DFT results

Crystal & Symmetry & Case & Theory & Remark & Result \\
\hline
complex of one oxygen vacancy and 2 hydrogen atoms near the a-HfO2/a-Al2O3 interface & - & 0.1 Å into the amorphous Al2O3 from interface 1 & r2SCAN & one site in one model; the defect moves or rebonds away from this site; a lower structure may be missing; a nearby site is lower; a lower state of another sort isn't counted; not checked against measurements & binding energy (positive if bound) relative to 2 free H atoms (charge +2 before and after) 3.39 eV \\
one oxygen atom introduced into the amorphous Ti42Si8N50 structure & - & in one cell, at the most stable site, with nearby atoms Si 1.67, Ti 2.08, Ti 2.23 Å away, without zero-point energy & RPBE on rescaled r²SCAN geometries & not checked against measurements; the glass itself settled at a site, which makes this unsure; a most stable site has a host atom moved to another place, and a lower one may have been missed; a learned potential made the glass & solution energy at the most stable site (per atom, from triplet O2 gas) -4.37 eV \\
MFM capacitor at V = 0 (film: Pca21 Hf0.5Zr0.5O2 (001), both electrodes: IrO2 (100) with O termination) & - & 8 cation planes thick, ordered alloy, rutile IrO2 strained to fit the film, abrupt single-domain model, polarization counted from cubic fluorite, with 1/2 O added for each outermost cation at its top interface, polarized toward the top interface, reached by spontaneous reversal from the opposite polarity & PBEsol on r²SCAN+rVV10 geometries & not checked against measurements & out-of-plane electric field in the film (negative if it opposes the polarization) -5.2 MV/cm \\
amorphous Ga-Zn oxide (Ga:Zn = 1:1) & - & O atom (bonded to 2 Ga and 1 Zn; 2.78 Å from the defect) at an O vacancy holding one H (charge -1; as H on metal; the missing O was bonded to 2 Ga and 1 Zn; nearest metals Ga at 1.4 Å, Ga at 2.0 Å, Zn at 2.0 Å, Ga at 3.3 Å and Ga at 3.5 Å) & r2SCAN & such values missed their lab check; a learned potential made the glass; metals trap two of the electrons; includes a lasting rearrangement of the glass & quadrupole coupling C_Q of ¹⁷O 5.57 MHz; field-gradient asymmetry η 0.44 \\
4H-SiC (space group P6₃mc) with 0.781% of the C atoms replaced by In (3.8×10²⁰ cm⁻³) & - & periodic array of neutral dopants, site beside 4 Si (hexagonal), at the undoped r2SCAN lattice, site symmetry 3m, no spin-orbit coupling & TASK on r²SCAN geometries & not checked against measurements; another form is close in energy, and other methods may prefer it & computed mean energy of the majority-spin impurity band in the gap (above the valence band edge) 1.29 eV; computed bottom of the majority-spin impurity band in the gap (above the valence band edge) 1.09 eV; computed top of the majority-spin impurity band in the gap (above the valence band edge) 1.60 eV; filling of the majority-spin impurity band in the gap 100 %; share on In of the majority-spin impurity band in the gap 32 %; share on In's neighbors of the majority-spin impurity band in the gap 25 % \\
zinc-blende gallium monoarsenide & F-43m, No. 216 & vacancy–Si complex (V_Ga–Si_As), net spin 0 μB at charge 0 and 1 μB at charge -1 & r2SCAN & it has rearranged away from the named sites; the same atoms are lower as another defect; one charge is never the lowest (negative U); one vibration describes it poorly; such values missed their lab check & effective phonon energy (charge 0, along the 0/-1 configuration coordinate) 20 meV; Huang Rhys factor (charge -1, from the geometry of charge 0) 37; effective phonon energy (charge -1, along the 0/-1 configuration coordinate) 20 meV \\
Cl-terminated α-cristobalite SiO2(101) (4.9 Cl nm⁻²) & - & etch step (*O)2SiCl2 + HCl(g) → (*O)SiCl3 + *OH (HCl breaking the Si-O back bond; once the site has reacted with 1 HCl), 1.63 nm² cell & r²SCAN+rVV10 & charges from the smooth valence density & Bader charge of the reacting Si atom at the transition state 3.01 e; Bader charge of the reacting O atom at the transition state -1.54 e; Bader charge of the reacting Cl atom at the transition state -0.66 e; Bader charge of the reacting H atom at the transition state 0.63 e \\
Bi_Cu at the fcc Cu Σ9 (221)[1-10] symmetric tilt grain boundary & - & one Bi atom per 0.39 nm² of boundary, pulled along its normal at 0 K with the lateral lattice held, 80-site bicrystal 5.1 Å across at its narrowest with boundaries 12 Å apart & PBEsol & not checked against measurements; the boundary with Bi gave way in part first, so it may depend much on the loading steps; too small to tell from the scatter between runs & change in the ideal tensile strength from the clean boundary's -8.6 % \\
diffusion of the Si self-interstitial along the coincidence interface of Si-terminated NiSi2(111) with N-terminated TiN(111) & - & matched at 7:12 surface cells, rotated by 10.9°, TiN strained by -2.8% and -2.8% & PBEsol & the same calculation in r2SCAN missed its lab check; an idealized interface; the defect's lowest form includes an antisite, and might come apart & migration barrier in the easiest direction minus the bulk's 0.37 eV; migration barrier in the easiest direction minus the bulk's, plus the segregation energy -3.68 eV \\
germanium-I & - & C–Al complex (C_Ge–Al_Ge), at the measured lattice, charge -1, C3v symmetry, local vibrational mode: the 4th highest of 4 & r2SCAN & - & isotope shift of the harmonic wavenumber (¹³C in place of ¹²C at the defect's C) -1.1 cm-1 \\
an extra K atom in amorphous NbN & - & relaxed from the largest voids, mean over sites & r2SCAN & not checked against measurements; a learned potential made the glass; the glass settled further at some sites & solution energy (against bulk K) 2.17 eV \\
ZB indium monophosphide & - & Si–Be complex (Si_In–Be_In), charge 0, Cs symmetry, local vibrational mode: the 9th highest of 12 found about its light atoms, in a phonon gap & r2SCAN & further local modes may be missing; the cell may be too small & share of the mode's kinetic energy (on a P 2.24 Å from the defect's Be, the higher in share of 2 such) 0.39; share of the mode's kinetic energy (on the defect's Be) 0.12; share of the mode's kinetic energy (on a P 2.24 Å from the defect's Be, the lower in share of 2 such) 0.12; share of the mode's kinetic energy (on a P 2.31 Å from the defect's Be) 0.07; share of the mode's kinetic energy (on a P 2.33 Å from the defect's Si) 0.05 \\
amorphous HfO2 slab bearing 6.7 OH per square nanometer of surface & - & gain peak (mostly the O-H stretch of weakly hydrogen-bonded OH bonded to two Hf) in the infrared difference spectrum (after less before, reacting groups only, field normal to the surface, 20 cm-1 line width) of the step O-H* + O-HfCl3* → (O)2HfCl2* + HCl (earlier: HfCl4 binds at O-H and loses Cl as HCl), 1.2 nm² cell & r²SCAN+rVV10 & not checked against measurements; one small patch, and a learned potential made the glass; the product may have lower forms & infrared intensity gained (per cell, as that of one line of the same height) 76 km/mol \\
InGaZnO4 (amorphous) & - & O atom (bonded to 2 Ga and 1 Zn; to 3 Ga and 1 Zn without the defect; 2.66 Å from the defect) at an O vacancy holding one H (charge -1; as H on metal; the missing O was bonded to 1 In, 2 Ga and 1 Zn; nearest metals Zn at 1.9 Å, Ga at 1.9 Å, In at 2.5 Å, Ga at 2.9 Å and Ga at 3.1 Å) & LAK on r²SCAN geometries & such values missed their lab check; a learned potential made the glass; it may ionize in a larger cell; metals trap two of the electrons, and in HSE06 such forms are almost never as stable as charge +1; includes a lasting rearrangement of the glass & quadrupole coupling C_Q of ¹⁷O 3.85 MHz \\
excess Ta atom in non-crystalline Al2O3 & - & charge +4, mean over cells' lowest sites & r2SCAN & a learned potential made the glass & Bader charge of Ta 2.55 e; net spin moment 1 μB \\
OH* dissociation to H* and O* on the Ir(100) surface & - & - & harmonic transition-state theory on optB88-vdW//rev-vdW-DF2 & the same calculation in rev-vdW-DF2 missed its lab check on barriers & log10 of the forward rate constant in s⁻¹ (200 °C) 5.6; log10 of the forward rate constant in s⁻¹ (300 °C) 6.9; log10 of the forward rate constant in s⁻¹ (400 °C) 7.9; log10 of the backward rate constant in s⁻¹ (300 °C, per site at unit coverages) 6.1 \\
vacant oxygen site near the boundary between amorphous SiO2 and the (010) face of β-phase Ga2O3 & - & 1.5 Å into the amorphous SiO2 from interface 1, at a site bonded to 2 Si & TASK & one site in one model; includes a wider rearrangement of the stack; the same calculation in HSE06 missed its lab check & transition level above valence band of β-Ga2O3 (+2/0) 1.12 eV \\
single Fe adatom at a type-A step edge (square microfacet) of Os(0001) & - & - & transition-state theory on r²SCAN+rVV10 & this method missed its lab check on barriers & rate per path of descending the step by a hop (25 °C) 650 s⁻¹; rate per path of descending the step by a hop (100 °C) 57000 s⁻¹; rate per path of descending the step by a hop (250 °C) 9.6e+06 s⁻¹; rate per path of descending the step by a hop (400 °C) 1.6e+08 s⁻¹ \\
amorphous In-Zn oxide (In:Zn = 1:2) & - & O atom (neighbours Zn at 2.00 Å (which has 3 O), Zn at 2.02 Å (4 O), In at 2.11 Å (4 O), In at 2.31 Å (6 O); 2.66 Å from the defect) at an O vacancy (charge 0; the missing O was bonded to 2 In and 2 Zn; nearest metals In at 1.8 Å, Zn at 1.8 Å, Zn at 2.5 Å, In at 2.7 Å and Zn at 3.1 Å) & r²SCAN ΔSCF & not checked against measurements; a learned potential made the glass & core-level O 1s binding-energy shift (relative to its element's mean in the defect-free film) 0.42 eV \\
cubic zinc monosulfide & - & Al–Ag complex (Al_Zn–Ag_Zn), in its lowest form at each charge & DD-r²SCAN & not checked against measurements & relaxation volume (charge 0) 7.6 Å³; slope of the formation energy with tensile biaxial strain in the (001) plane (charge 0, minimum over orientations) -34 meV/%; slope of the formation energy with tensile biaxial strain in the (001) plane (charge 0, maximum over orientations) -28 meV/%; slope of the formation energy with tensile strain under uniaxial stress along [110] (charge 0, minimum over orientations) -19 meV/%; slope of the formation energy with tensile strain under uniaxial stress along [110] (charge 0, maximum over orientations) -13 meV/% \\
amorphous In-Ga-Zn-O (In:Ga:Zn = 3:1:2) & - & In atom (with a share of the trapped electrons; neighbours O at 2.17, 2.26, 2.30 and 2.36 Å; nearest metal Zn at 2.75 Å; 2.96 Å from the defect) at interstitial H (charge -1; as a hydroxyl; nearest metals In at 2.5 Å, In at 2.6 Å, Zn at 2.6 Å, Zn at 2.7 Å and Zn at 2.7 Å) & HSE06 ΔSCF on r²SCAN geometries & not checked against measurements; a learned potential made the glass; metals trap two of the electrons, and in HSE06 such forms are almost never as stable as charge +1; includes a lasting rearrangement of the glass; without the cell's charged background, about 0.2 eV higher per unit of positive charge & core-level In 3d binding-energy shift (relative to its element's mean in the defect-free film) -0.37 eV \\
non-crystalline In-Ga oxide of metal composition In:Ga = 1:5 & - & In atom (neighbours O at 2.05, 2.07, 2.10, 2.16 and 2.18 Å; nearest metal Ga at 2.99 Å; 4.82 Å from the defect) at an O vacancy (charge +1; the missing O was bonded to 3 Ga; nearest metals Ga at 1.9 Å, Ga at 2.0 Å, Ga at 2.4 Å, Ga at 2.9 Å and In at 3.7 Å) & HSE06 on r²SCAN geometries & a learned potential made the glass; this form is never the stable one in HSE06 & net s spin on the atom (in its PAW sphere) 0.002 electrons; net p spin on the atom (in its PAW sphere) 0.002 electrons; net d spin on the atom (in its PAW sphere) 0.001 electrons \\
monoclinic HfO2(010) between TiN(001) electrodes with 3.7 more O per nm² & - & Hf atom (bonded to 6 O at 1.99 to 2.27 Å; 3.4 Å from the defect's centre; 3.5 Å into the monoclinic HfO2(010) from the electrode's outer plane) at La on Hf's site (2.8 Å into the monoclinic HfO2(010) from the electrode's outer plane) in a stack & r²SCAN ΔSCF & atoms' shifts narrowly missed their lab check; one small model of the interface; the shift's zero is unsure by a few tenths of an eV; the frozen core made Hf's shifts 21% too large in test molecules & core-level Hf 4f binding-energy shift (relative to the mean line 3 to 5.5 Å from the metal in the monoclinic HfO2(010) without the defect) -0.62 eV \\
formation of the [Ag(C2O4)(H2O)2]⁻ anion by H⁺ release from aqueous [Ag(C2HO4)(H2O)2] & - & ligand, in any protonation state: oxalate & LC-ωPBE-D3(BJ)/SMD//B3LYP-D4 with no outer waters and a literature proton hydration energy & the same calculation in ωB97M-V/SMD missed its lab check; the method's mean absolute error on like measurements is 4.1 log units & pKa at 25 °C 5.3 \\